According to hybrid DFT (HSE06), Rh$_{As}$ in As$_2$Se$_3$ [#12] (4i site, CN = 6 (Se), mean d = 2.68 Å) (remark: this charge state isn't settled) has a nearest-neighbour Rh–Se distance, charge state 0 of 2.46 Å, an off-centre displacement of the Rh atom at charge 0 of 0.19 Å, a nearest-neighbour Rh–Se distance, charge state -2 of 2.47 Å and an off-centre displacement of the Rh atom at charge -2 of 0.25 Å.